At the PET-MAD-S 1.6 (machine-learned potential) level, PtSeS in Pm (Pm order with 50% unlike pairs) (remark: doubtful: it includes the strain energy of another functional's geometry) shows a total energy with respect to the P2/m configuration with 67% unlike-atom pairs of 3.650 meV atom⁻¹.